Calculated properties

Al (Fm-3m), Ar on Al's site at the 1/2⟨110⟩ edge dislocation, Burgers vector 1/2⟨110⟩, line along ⟨112⟩, glide plane (111), one defect per 9.8 Å of line; r2SCAN on PBEsol geometries (remark: this method missed its lab check); defect–dislocation interaction energy, with attraction counted as positive 1.56 eV
hydroxylated (-111) face of monoclinic-phase ZrO2 bearing 4.5 bridging OH groups per square nanometer, C atom (in C5HF6O2; bonded to H and 2 C) of reacted hexafluoroacetylacetone (enol) (split into C5HF6O2 (on Zr) and H (on O)), 0.75 nm⁻² coverage; PBEsol ΔSCF on r2SCAN+rVV10 geometries (remark: its lab check passed, but had no case like this; other products may be lower); C 1s core ionization energy (relative to the vacuum level of the surface with no adsorbate, calibrated using one experimental peak) 290.10 eV
molecular O2 interstitial defect in low-density a-InGaZnO4 (5.53 g/cc), void-adjacent site where it sits as triplet O2 in charge state 0, neither O bonded to a metal; HISS (remark: a learned potential made the glass; not checked against measurements, and a related check on crystals missed; one site in one model; includes a lasting rearrangement of the glass); (0/−2) defect level below the bottom of the conduction band 0.37 eV; (0/−1) defect level below the bottom of the conduction band 0.40 eV; (−1/−2) defect level below the bottom of the conduction band 0.35 eV
Pca2₁ ZrO2 with 3.12% Ca on cation sites, compensated by vacancies on 1.56% of O sites, (111) film, 0% epitaxial strain, one Zr31CaO63 SQS supercell; DFT-PBEsol (remark: not checked against measurements); average clamped static dielectric constant 26.4; through-thickness static dielectric constant at fixed strain 26.9; one third of the trace of the optical dielectric tensor 5.44; static dielectric constant along the long a axis at fixed strain 22.5; b-axis static k value at fixed strain 28.2; static dielectric constant parallel to the polarization axis c at constant strain 28.4